Calculations on a Zn atom (bonded to 4 O; 3.40 Å from the defect) (the lower in shift of 2 such) at an O vacancy (charge 0; the missing O was bonded to 1 In and 3 Zn; nearest metals Zn at 1.6 Å, Zn at 1.8 Å, In at 1.9 Å, Zn at 3.1 Å and Zn at 3.2 Å) in In-Zn-O in the amorphous phase (In:Zn at. ratio 1:3) with r2SCAN (remark: not checked against measurements; a learned potential made the glass; it may ionize in a larger cell; with the core hole its sign may differ) yield a Zn 1s BE shift (initial state only) vs. mean Zn BE of the defect-free film of -0.10 eV and an initial-state Zn 1s core-level shift (CLS) from the same atom's binding energy in the pristine structure of -0.05 eV. With r2SCAN, we obtain for a Zn atom (bonded to 4 O; 3.46 Å from the defect) at interstitial H (charge +1; as a hydroxyl; nearest metals Zn at 2.4 Å, In at 2.7 Å, In at 2.9 Å, Zn at 2.9 Å and In at 2.9 Å) in amorphous InGaZnO4 (remark: not checked against measurements; a learned potential made the glass; includes a lasting rearrangement of the glass; without the cell's charged background, about 0.2 eV higher per unit of positive charge; with the core hole its sign may differ) a Zn 1s BE shift (initial state only) vs. mean Zn BE of the defect-free film of -0.29 eV and an initial-state Zn 1s core-level shift (CLS) from the same atom's binding energy in the pristine structure of -0.22 eV. With r2SCAN, we obtain for a Zn atom (bonded to 3 O and 1 H; to 4 O without the defect; 1.74 Å from the defect) at interstitial H (charge -1; as H on metal; nearest metals Zn at 1.7 Å, Zn at 1.7 Å, Zn at 1.8 Å, In at 2.9 Å and Zn at 3.3 Å) in a-In–Ga–Zn–O with cation ratio In:Ga:Zn = 5:1:6 (remark: not checked against measurements; a learned potential made the glass; usually not the lowest form at this charge; includes a lasting rearrangement of the glass; without the cell's charged background, about 0.2 eV higher per unit of positive charge; with the core hole its sign may differ) a Zn 1s BE shift (initial state only) vs. mean Zn BE of the defect-free film of 0.55 eV and an initial-state Zn 1s core-level shift (CLS) from the same atom's binding energy in the pristine structure of 0.54 eV. Calculations on a Zn atom (bonded to 4 O; 3.68 Å from the defect) at an O vacancy (charge 0; the missing O was bonded to 1 In, 1 Ga and 2 Zn; nearest metals Zn at 1.5 Å, Ga at 1.7 Å, In at 1.9 Å, Zn at 2.6 Å and Zn at 3.6 Å) in amorphous In-Ga-Zn oxide (In:Ga:Zn = 2:1:2) with r2SCAN (remark: not checked against measurements; a learned potential made the glass; with the core hole its sign may differ) yield a Zn 1s BE shift (initial state only) vs. mean Zn BE of the defect-free film of -0.04 eV and an initial-state Zn 1s core-level shift (CLS) from the same atom's binding energy in the pristine structure of -0.05 eV. Calculations on a Zn atom (bonded to 4 O; 3.75 Å from the defect) at interstitial H (charge +1; as a hydroxyl; nearest metals Zn at 2.3 Å, Ga at 2.5 Å, In at 2.7 Å, Zn at 2.8 Å and Ga at 3.0 Å) in a-In–Ga–Zn–O with cation ratio In:Ga:Zn = 1:2:1 with r2SCAN (remark: not checked against measurements; a learned potential made the glass; includes a lasting rearrangement of the glass; without the cell's charged background, about 0.2 eV higher per unit of positive charge; with the core hole its sign may differ) yield a Zn 1s BE shift (initial state only) vs. mean Zn BE of the defect-free film of -0.38 eV and an initial-state Zn 1s core-level shift (CLS) from the same atom's binding energy in the pristine structure of -0.05 eV. With r2SCAN, we obtain for a Zn atom (bonded to 4 O; 2.95 Å from the defect) at interstitial H (charge -1; as H on metal; nearest metals Ga at 1.6 Å, Zn at 2.0 Å, Zn at 2.8 Å, Zn at 2.9 Å and Zn at 3.1 Å) in Ga-Zn-O in the amorphous phase (Ga:Zn at. ratio 1:5) (remark: not checked against measurements; a learned potential made the glass; usually not the lowest form at this charge; includes a lasting rearrangement of the glass; without the cell's charged background, about 0.2 eV higher per unit of positive charge; with the core hole its sign may differ) a Zn 1s BE shift (initial state only) vs. mean Zn BE of the defect-free film of -0.28 eV and an initial-state Zn 1s core-level shift (CLS) from the same atom's binding energy in the pristine structure of -0.19 eV. Calculations on a Zn atom (bonded to 4 O; 2.54 Å from the defect) at an O vacancy (charge +2; the missing O was bonded to 1 Ga and 3 Zn; nearest metals Zn at 2.1 Å, Ga at 2.3 Å, Zn at 2.5 Å, Zn at 2.6 Å and Zn at 3.1 Å) in a-In–Ga–Zn–O with cation ratio In:Ga:Zn = 1:3:6 with r2SCAN (remark: not checked against measurements; a learned potential made the glass; includes a lasting rearrangement of the glass; without the cell's charged background, about 0.2 eV higher per unit of positive charge; with the core hole its sign may differ) yield a Zn 1s BE shift (initial state only) vs. mean Zn BE of the defect-free film of 0.21 eV and an initial-state Zn 1s core-level shift (CLS) from the same atom's binding energy in the pristine structure of 0.04 eV. Calculations on a Zn atom (bonded to 4 O; 2.58 Å from the defect) at interstitial H (charge -1; as a hydroxyl; nearest metals Ga at 2.2 Å, Zn at 2.2 Å, Ga at 2.5 Å, Zn at 2.6 Å and In at 3.1 Å) in a-In–Ga–Zn–O with cation ratio In:Ga:Zn = 4:2:3 with r2SCAN (remark: not checked against measurements; a learned potential made the glass; metals trap two of the electrons, and in HSE06 such forms are almost never as stable as charge +1; includes a lasting rearrangement of the glass; without the cell's charged background, about 0.2 eV higher per unit of positive charge; with the core hole its sign may differ) yield a Zn 1s BE shift (initial state only) vs. mean Zn BE of the defect-free film of 0.24 eV and an initial-state Zn 1s core-level shift (CLS) from the same atom's binding energy in the pristine structure of -0.12 eV. Calculations on a Zn atom (bonded to 4 O; to 5 O without the defect; 2.65 Å from the defect) at interstitial H (charge +1; as a hydroxyl; nearest metals Zn at 2.3 Å, Ga at 2.4 Å, Zn at 2.7 Å, In at 2.8 Å and Ga at 2.9 Å) in a-In–Ga–Zn–O with cation ratio In:Ga:Zn = 3:1:2 with r2SCAN (remark: not checked against measurements; a learned potential made the glass; without the cell's charged background, about 0.2 eV higher per unit of positive charge; with the core hole its sign may differ) yield a Zn 1s BE shift (initial state only) vs. mean Zn BE of the defect-free film of -0.02 eV and an initial-state Zn 1s core-level shift (CLS) from the same atom's binding energy in the pristine structure of 0.22 eV. Calculations on a Zn atom (neighbours O at 1.90, 1.94, 1.94 and 2.02 Å; nearest metal Zn at 3.07 Å; 2.49 Å from the defect) at interstitial H (charge +1; as a hydroxyl; nearest metals Zn at 2.5 Å, Zn at 2.6 Å, Zn at 2.6 Å, Zn at 2.9 Å and Zn at 3.0 Å) in amorphous In-Ga-Zn oxide (In:Ga:Zn = 1:1:2) with r2SCAN (remark: not checked against measurements; a learned potential made the glass; includes a lasting rearrangement of the glass; without the cell's charged background, about 0.2 eV higher per unit of positive charge; with the core hole its sign may differ) yield a Zn 1s BE shift (initial state only) vs. mean Zn BE of the defect-free film of 0.12 eV and an initial-state Zn 1s core-level shift (CLS) from the same atom's binding energy in the pristine structure of 0.29 eV. Calculations on a Zn atom (bonded to 5 O; 3.48 Å from the defect) at an O vacancy (charge 0; the missing O was bonded to 3 In and 1 Ga; nearest metals In at 1.4 Å, Ga at 2.1 Å, In at 2.3 Å, In at 2.6 Å and Zn at 3.3 Å) in a-In–Ga–Zn–O with cation ratio In:Ga:Zn = 3:2:1 with r2SCAN (remark: not checked against measurements; a learned potential made the glass; it may ionize in a larger cell; with the core hole its sign may differ) yield a Zn 1s BE shift (initial state only) vs. mean Zn BE of the defect-free film of -0.01 eV and an initial-state Zn 1s core-level shift (CLS) from the same atom's binding energy in the pristine structure of -0.06 eV. With r2SCAN, we obtain for a Zn atom (bonded to 4 O; 3.92 Å from the defect) at an O vacancy holding two H (charge +2; as one H on metal and a hydroxyl; the missing O was bonded to 4 Zn; nearest metals Zn at 2.0 Å, Zn at 2.3 Å, Zn at 2.3 Å, Zn at 2.3 Å and Zn at 3.5 Å) in a-In–Ga–Zn–O with cation ratio In:Ga:Zn = 1:1:4 (remark: not checked against measurements; a learned potential made the glass; without the cell's charged background, about 0.2 eV higher per unit of positive charge; with the core hole its sign may differ) a Zn 1s BE shift (initial state only) vs. mean Zn BE of the defect-free film of 0.36 eV and an initial-state Zn 1s core-level shift (CLS) from the same atom's binding energy in the pristine structure of 0.01 eV. With r2SCAN, we obtain for a Zn atom (bonded to 4 O; 3.52 Å from the defect) at an O vacancy (charge 0; the missing O was bonded to 2 In, 1 Ga and 1 Zn; nearest metals Zn at 1.4 Å, In at 2.3 Å, In at 2.4 Å, Ga at 2.4 Å and Zn at 3.5 Å) in a-In–Ga–Zn–O with cation ratio In:Ga:Zn = 2:1:1 (remark: not checked against measurements; a learned potential made the glass; it may ionize in a larger cell; with the core hole its sign may differ) a Zn 1s BE shift (initial state only) vs. mean Zn BE of the defect-free film of 0.44 eV and an initial-state Zn 1s core-level shift (CLS) from the same atom's binding energy in the pristine structure of 0.28 eV. With r2SCAN, we obtain for a Zn atom (bonded to 4 O; 3.86 Å from the defect) at an O vacancy holding one H (charge -1; as H on metal; the missing O was bonded to 1 In and 3 Zn; nearest metals Zn at 1.8 Å, Zn at 2.2 Å, In at 2.3 Å, Zn at 2.5 Å and Zn at 3.1 Å) in amorphous In-Zn oxide (In:Zn = 1:5) (remark: not checked against measurements; a learned potential made the glass; it may ionize in a larger cell; metals trap two of the electrons, and in HSE06 such forms are almost never as stable as charge +1; without the cell's charged background, about 0.2 eV higher per unit of positive charge; with the core hole its sign may differ) a Zn 1s BE shift (initial state only) vs. mean Zn BE of the defect-free film of 0.30 eV and an initial-state Zn 1s core-level shift (CLS) from the same atom's binding energy in the pristine structure of 0.09 eV.